Simulation summary

formula; space group; theory; formation energy [eV/atom]
lithium metaplumbate (Li2PbO3); C2/c; DFT (r2SCAN); -1.58